First-principles data

rock salt AlN with Li on 8.33% of the cation sites and P on 8.33% of the cation sites, stress-free, one quasi-random Al40Li4P4N48 cell | HSE06 on r²SCAN+rVV10 geometries (remark: the same calculation in r2SCAN+rVV10 missed its lab check) | relative energy with respect to the wurtzite phase 215.3 meV per formula unit
diamond cubic elemental silicon, substitutional potassium (K_Si), neutral, 1 unpaired electron, K relaxed off the site, 1e20 defects/cm³ | HSE06 (partly with r²SCAN force constants) + T-matrix and Boltzmann transport (remark: the same calculation in r2SCAN missed its lab check; leaves out scattering by the defect's spin or reorientation; from a small supercell, whose images affect the defect strongly; rough, as an atom is too loosely held to be harmonic) | mean phonon-defect scattering rate τ⁻¹ at 1 THz from the force-constant perturbation VK alone 0.74 ns⁻¹ | mean phonon-defect scattering rate τ⁻¹ at 1.5 THz from the force-constant perturbation VK alone 63 ns⁻¹ | mean phonon-defect scattering rate τ⁻¹ at 2 THz from the force-constant perturbation VK alone 36 ns⁻¹ | mean phonon-defect scattering rate τ⁻¹ at 3 THz from the force-constant perturbation VK alone 130 ns⁻¹ | mean phonon-defect scattering rate τ⁻¹ at 4 THz from the force-constant perturbation VK alone 190 ns⁻¹ | mean phonon-defect scattering rate τ⁻¹ at 6 THz from the force-constant perturbation VK alone 190 ns⁻¹
cubic yttrium(III) oxide, hafnium on the yttrium site adjacent to nitrogen on the oxygen site (Hf_Y–N_O), charge -1, spin 1/2, on the Y site with 6 O at a mean 2.28 Å, about C1 symmetry, nucleus: Y with 6 O at 2.24 to 2.36 Å, 3.8 Å from the atom with the most spin | DD-PBE0 on HSE06 geometries (remark: hardly checked against measurements for such a metal; the orbital term is left out, and may be large; the isotropic part lacks core polarization) | A_iso(⁸⁹Y) -28.5 MHz | anisotropic ⁸⁹Y hyperfine parameter b (A∥ = a + 2b) -3.22 MHz
an extra Ge atom in amorphous Ni60Nb40, relaxed from the largest voids, mean over sites | r²SCAN (remark: this method missed its lab check; a learned potential made the glass; single hops understate the barrier to diffusion) | lowest barrier for a single hop 1.29 eV
one adsorbed nickel atom at a step with a triangular microfacet (B type) on the (0001) surface of ruthenium | r²SCAN+rVV10 (remark: the program warned about an electronic state; the slab's magnetism may be an artefact) | relative energy of the lower-edge step site (terrace = 0) -0.568 eV
the reaction HBr* → Br* + H* on Al-terminated Al3Ti(110) precovered with 8.6 Br per nm², 1.4 nm² cell | harmonic transition-state theory on r²SCAN+rVV10//rev-vdW-DF2 (remark: the same calculation in rev-vdW-DF2 missed its lab check on clean surfaces' barriers; the surface itself rearranges; the layer rearranges into a lower form than its reference; the layer has a lower arrangement that the search missed; counts from the reactant's rearranged layer; may include a further rebuilding of the surface) | log10 k_fwd (s⁻¹) at 200 °C 1.8 | log10 k_fwd (s⁻¹) at 300 °C 3.5 | log10 k_fwd (s⁻¹) at 400 °C 4.6
rutile TiO2 with 1 In for Ti and 1 V for Ti in 16 formula units, lowest arrangement found, stress-free, space group Cm, the ideal rutile cell's axes a ≤ b | LDA (remark: not checked against measurements; undoped rutile TiO2 comes out much too soft; includes local shifts around the defects) | avg. Ti polar shift ∥ a 0.009 angstrom | average polar displacement of Ti along b 0.009 angstrom | mean polar displacement Δ_Ti along c 0.047 angstrom
hydroxylated m-ZrO2(-111) termination (per nm²: 2.3 terminal OH, 2.3 μ-OH, 2.3 H2O), In atom (in C2H6In; bonded to 2 C, and to 2 O of the surface) of the adsorbed product of the step O-H* + InMe3 → O-InMe2* + CH4, coverage 0.75 per nm² | HSE06 ΔSCF on r²SCAN+rVV10 geometries (remark: not checked against measurements; the product may have lower forms) | In 3d5/2 binding energy shift relative to In bonded to 3 C in gas-phase trimethylindium -1.03 eV
t-HfO2 (112) slab in vacuum (P42/nmc, 8 cation layers), indexed on a 3.6 × 3.6 × 5.2 Å cell, with 1 HCl taken up on each face per 36 Å² cell | r²SCAN+rVV10 (remark: not checked against measurements; the bare film is only metastable; it may have no barrier to the lower form; only metastable) | ΔE per adsorbed HCl with respect to the clean film (negative when adsorption is favored) -2.949 eV
fully passivated Ge(100)-2×1 with one SH on each dimer atom along one side of the row and one H on each along the other, band of the Ge-S stretch of SH bonded to Ge and Hf (one mode per cell) at the reacting site after the step S-H* + HfCl4 → S-HfCl3* + HCl, 1.3 nm² cell | PBEsol (remark: not checked against measurements; the product may have lower forms; rough, from few k-points) | in-plane IR intensity per cell (x + y) 35 km/mol
reaction Ru(acac)2(CO)2* → Ru(CH3C(O)CC(CH3)O)(acac)(CO)2* + H* on Al-terminated RuAl(100) precovered with 1.9 acac per nm², 1.61 nm² cell, acac: acetylacetonate | optB88-vdW//rev-vdW-DF2 (remark: the same calculation in rev-vdW-DF2 missed its lab check on clean surfaces' barriers; any barrier to entering the layer is left out) | apparent activation energy relative to the gas-phase reactant -3.64 eV
surface-hydroxylated α-Al2O3(0001) with bridge-bonded OH at an areal density of 15.3 nm⁻², band of the Al-O stretch of OH bonded to two Al and Ru (2 modes per cell) at the reacting site after the step Ru(dmbd)(CO)3 → Ru(dmbd)(CO)2* + CO (dmbd = 2,3-dimethylbutadiene), 1.4 nm² cell | r²SCAN+rVV10 (remark: the product may have lower forms) | average length of the stretching bonds 1.878 angstrom | longitudinal interatomic force constant (Cartesian IFC) of the bond 6.5 eV/Å² | participation of the named motion in the band 32 %